* wurtzite GaN [P63mc], Mn on Ga's site next to interstitial F, charge +1, spin 1, about Cs symmetry, nucleus: Ga with 4 N at 1.93 to 1.98 Å, 3.23 Å from the atom with the most spin, mean of 2 alike: PBEsol on HSE06 geometries (remark: may be spin-contaminated) ⁶⁹Ga quadrupolar coupling constant C_Q 19.1 MHz, net unpaired spin inside the atomic Voronoi polyhedron 0.005 electrons